{"compound": "a free-standing (010) film of 8 cation layers cut from monoclinic (P21/c) ZrO2", "system": "bare", "method": "r2SCAN+rVV10", "remark": "not checked against measurements", "magnitude of the in-plane cation–anion polar displacement at the film center [Å]": 0.026, "magnitude of the out-of-plane cation off-centering relative to the anions at the slab center [Å]": 0.000}
{"compound": "a free-standing (100) film of 8 cation layers cut from rutile (P42/mnm) TiO2", "system": "bare", "method": "r2SCAN+rVV10", "remark": "not checked against measurements", "magnitude of the in-plane cation–anion polar displacement at the film center [Å]": 0.076, "magnitude of the out-of-plane cation off-centering relative to the anions at the slab center [Å]": 0.000}
{"compound": "isolated slab with 8 metal-atom layers built from bulk P42/nmc Hf0.5Zr0.5O2 in the (112) orientation", "system": "Miller indices referred to a 3.6 × 3.6 × 5.2 Å cell, alternating Hf and Zr planes, 3 HF adsorbed per 37 Å² cell on each surface", "method": "r2SCAN+rVV10", "remark": "not checked against measurements; it may have no barrier to the lower form; only metastable", "magnitude of the in-plane cation–anion polar displacement at the film center [Å]": 0.024, "magnitude of the out-of-plane cation off-centering relative to the anions at the slab center [Å]": 0.000}
{"compound": "isolated slab with 8 metal-atom layers built from bulk P42/nmc HfO2 in the (112) orientation", "system": "orientation given for a 3.6 × 3.6 × 5.2 Å bulk cell, each surface carrying 1 adsorbed NH3 per 36 Å²", "method": "r2SCAN+rVV10", "remark": "not checked against measurements; it may have no barrier to the lower form; only metastable", "magnitude of the in-plane cation–anion polar displacement at the film center [Å]": 0.021, "magnitude of the out-of-plane cation off-centering relative to the anions at the slab center [Å]": 0.006}
{"compound": "a free-standing (11-20) film of 4 cation layers cut from α (corundum, R-3c) Ga2O3", "system": "indexed on a 5.0 × 5.0 × 13.4 Å cell, bare", "method": "r2SCAN+rVV10", "remark": "not checked against measurements; it may have no barrier to the lower form; only metastable", "magnitude of the in-plane cation–anion polar displacement at the film center [Å]": 0.102, "magnitude of the out-of-plane cation off-centering relative to the anions at the slab center [Å]": 0.004}
{"compound": "a free-standing (110) film of 3 cation layers cut from zinc blende (F-43m) AlN", "system": "indexed on a 4.4 × 4.4 × 4.4 Å cell, bare", "method": "r2SCAN+rVV10", "remark": "not checked against measurements", "magnitude of the in-plane cation–anion polar displacement at the film center [Å]": 0.106, "magnitude of the out-of-plane cation off-centering relative to the anions at the slab center [Å]": 0.000}